{"compound": "SiO2(101) (α-cristobalite, 4.9 single silanols/nm²)", "system": "band of the Si-O stretch of OH bonded to Hf and Si (one mode per cell) at the reacting site after the step O-HfCl3* + H2Se → O-HfCl2(SeH)* + HCl (earlier: HfCl4 binds at O-H and loses Cl as HCl), in-plane cell area of 1.6 nm²", "method": "HSE06-D3(BJ)", "remark": "not checked against measurements; the product may have lower forms", "absolute IR intensity A per cell (E-field perpendicular to the surface) [km/mol]": 55}